Computed values

Calculations on BeAgAuGeS4 (I-4) with LDA (remark: doubtful: the gap is so narrow that the bands may be inverted) yield a CBM effective mass of 0.09 mₑ.
Calculations on LuAuO<sub>2</sub> (#194) with mBEEF yield a CBM effective mass of 0.61 mₑ.
With r2SCAN, we obtain for ZrPtGe (#216) a CBM effective mass of 1.10 mₑ.
Calculations on CsNa<sub>2</sub>SbO<sub>4</sub> (#121) with r2SCAN yield a CBM effective mass of 0.46 mₑ.